DFT results

When the cesium lithium lutetium chloride Cs2LiLuCl6 [No. 166] is calculated with LDA, the electron effective mass is 1.13 electron masses. When hcp Cu [P63/mmc] (+2% biaxial strain in the (11-20) plane) is calculated with LDA (remark: without LO-TO splitting), the highest zone-center phonon is 238 cm⁻¹. We ran LDA on ordered Cd0.5Zn0.5O [No. 156] (+2.25% biaxial strain parallel to (0001), zero out-of-plane strain) (remark: without LO-TO splitting) and found that its highest zone-center phonon is 541 cm⁻¹. We ran r2SCAN on TaSnS4 [Cmmm] and found that its calculated band gap is 0.00 eV. We ran MACE-MPA-0+D3(BJ) (machine-learned potential) on CdZnSi2O6 [No. 146] and found that its formation energy is -2.27 eV per atom. When HfSi5C3Ge3 [No. 156] is calculated with PET-OMat-S (machine-learned potential), the formation energy is 0.14 eV per atom. We ran PBE on GaAl2N2As [No. 44] and found that its formation energy is -0.66 eV per atom. We ran PBEsol on the lead tin oxide PbSnO3 [No. 99] and found that its electron effective mass is 0.27 electron masses. When CaZrMn2Co2 [Imm2] (+1% biaxial strain in the (001) plane) is calculated with PBEsol, the longest distance from Zr to its first shell of neighbours is 3.091 Å and the strain normal to the (001) plane is -1.069 %. We ran PBE on ordered Hf0.5Ti0.5Se2 [No. 7] and found that its mean distance from the Se site to its first shell of neighbours is 2.708 Å. We ran HSE06@PBE on θ-Al2O3 [No. 12] and found that its calculated band gap is 6.29 eV. Experiment gives it a band gap of 7.4 eV (θ). We ran PBE+D3(BJ) on ordered PtSe1.25Te0.75 [No. 156] (uniaxially strained by +1% along [1-100]) and found that its volume is 21.4 Å³ per atom.